DFT results

formula & symmetry & theory & result \\
\hline
Ca5Pt2Sb & I4/mcm & r2SCAN & unscreened free-carrier plasma energy ħω_p 2.25 eV; smallest principal value of unscreened ħω_p 1.75 eV; lowest plasmon excitation energy 11.09 eV; total solar absorptance of an opaque surface 56 %; VLT (10 nm film) 45 %; energy width ΔE of the hyperbolic window 0.00 eV \\
monoclinic Ag2Au8In3 & C2/m, No. 12 & r2SCAN & unscreened free-carrier plasma energy ħω_p 6.86 eV; smallest principal value of unscreened ħω_p 6.29 eV; plasmonic figure of merit −ε′/ε″ at 633 nm 1.5; total solar absorptance of an opaque surface 21 %; VLT (10 nm film) 32 %; energy width ΔE of the hyperbolic window 0.00 eV \\
orthorhombic MgPt2In2 & Pmmn, No. 59 & r2SCAN & unscreened free-carrier plasma energy ħω_p 6.52 eV; smallest principal value of unscreened ħω_p 5.67 eV; lowest plasmon excitation energy 12.70 eV; plasmonic figure of merit −ε′/ε″ at 633 nm 1.2; total solar absorptance of an opaque surface 28 %; VLT (10 nm film) 44 % \\
orthorhombic RhIrIn2 & Pmmm, No. 47 & r2SCAN & unscreened free-carrier plasma energy ħω_p 5.37 eV; smallest principal value of unscreened ħω_p 4.29 eV; lowest plasmon excitation energy 14.78 eV; total solar absorptance of an opaque surface 44 %; VLT (10 nm film) 31 %; energy width ΔE of the hyperbolic window 0.00 eV \\
hexagonal BaIrAl9 & P63/mmc, No. 194 & r2SCAN & unscreened free-carrier plasma energy ħω_p 3.60 eV; lowest plasmon excitation energy 13.68 eV; plasmonic figure of merit −ε′/ε″ at 633 nm 0.10; total solar absorptance of an opaque surface 36 %; VLT (10 nm film) 16 %; energy width ΔE of the hyperbolic window 0.00 eV \\
orthorhombic DyPtGa & Pnma, No. 62 & r2SCAN & unscreened free-carrier plasma energy ħω_p 4.18 eV; smallest principal value of unscreened ħω_p 3.42 eV; lowest plasmon excitation energy 14.54 eV; plasmonic figure of merit −ε′/ε″ at 633 nm 0.18; total solar absorptance of an opaque surface 41 %; VLT (10 nm film) 36 % \\
tetragonal ZrPt2 & I4/mmm, No. 139 & r2SCAN & unscreened free-carrier plasma energy ħω_p 4.34 eV; smallest principal value of unscreened ħω_p 3.92 eV; lowest plasmon excitation energy 11.87 eV; total solar absorptance of an opaque surface 50 %; VLT (10 nm film) 31 %; energy width ΔE of the hyperbolic window 0.00 eV \\
hexagonal Zr5In & P-62m, No. 189 & r2SCAN & unscreened free-carrier plasma energy ħω_p 2.46 eV; smallest principal value of unscreened ħω_p 2.29 eV; lowest plasmon excitation energy 16.20 eV; plasmonic figure of merit −ε′/ε″ at 633 nm 0.20; total solar absorptance of an opaque surface 38 %; VLT (10 nm film) 19 % \\
monoclinic ZrPdSi & P21/m, No. 11 & r2SCAN & unscreened free-carrier plasma energy ħω_p 1.87 eV; smallest principal value of unscreened ħω_p 1.30 eV; lowest plasmon excitation energy 17.55 eV; total solar absorptance of an opaque surface 48 %; VLT (10 nm film) 19 %; energy width ΔE of the hyperbolic window 0.00 eV \\
orthorhombic NbMo2Si6 & C222, No. 21 & r2SCAN & unscreened free-carrier plasma energy ħω_p 2.66 eV; smallest principal value of unscreened ħω_p 2.05 eV; lowest plasmon excitation energy 21.44 eV; total solar absorptance of an opaque surface 51 %; VLT (10 nm film) 16 %; energy width ΔE of the hyperbolic window 0.14 eV \\
orthorhombic Ir2ZrIn & Pmmm, No. 47 & r2SCAN & unscreened free-carrier plasma energy ħω_p 5.08 eV; smallest principal value of unscreened ħω_p 2.33 eV; lowest plasmon excitation energy 14.42 eV; total solar absorptance of an opaque surface 46 %; VLT (10 nm film) 20 %; energy width ΔE of the hyperbolic window 0.68 eV \\
orthorhombic Ba3Mg9Zn2 & Immm, No. 71 & r2SCAN & unscreened free-carrier plasma energy ħω_p 3.14 eV; smallest principal value of unscreened ħω_p 2.98 eV; lowest plasmon excitation energy 9.32 eV; plasmonic figure of merit −ε′/ε″ at 633 nm 0.87; total solar absorptance of an opaque surface 31 %; VLT (10 nm film) 33 % \\
monoclinic Cu2Zn2Ga & C2/m, No. 12 & r2SCAN & unscreened free-carrier plasma energy ħω_p 8.55 eV; smallest principal value of unscreened ħω_p 8.06 eV; lowest plasmon excitation energy 14.28 eV; plasmonic figure of merit −ε′/ε″ at 633 nm 0.93; total solar absorptance of an opaque surface 22 %; VLT (10 nm film) 19 % \\
hexagonal BaCuZn & P63/mmc, No. 194 & r2SCAN & unscreened free-carrier plasma energy ħω_p 4.86 eV; smallest principal value of unscreened ħω_p 4.12 eV; lowest plasmon excitation energy 7.36 eV; plasmonic figure of merit −ε′/ε″ at 633 nm 1.2; total solar absorptance of an opaque surface 32 %; VLT (10 nm film) 43 % \\
monoclinic Ta6Ru5Rh & C2/m, No. 12 & r2SCAN & unscreened free-carrier plasma energy ħω_p 3.60 eV; smallest principal value of unscreened ħω_p 3.20 eV; lowest plasmon excitation energy 10.69 eV; total solar absorptance of an opaque surface 42 %; VLT (10 nm film) 14 %; energy width ΔE of the hyperbolic window 0.00 eV \\
monoclinic Ba3Ni2Zn4 & C2/m, No. 12 & r2SCAN & unscreened free-carrier plasma energy ħω_p 3.08 eV; smallest principal value of unscreened ħω_p 2.20 eV; lowest plasmon excitation energy 9.59 eV; plasmonic figure of merit −ε′/ε″ at 633 nm 0.48; total solar absorptance of an opaque surface 39 %; VLT (10 nm film) 34 % \\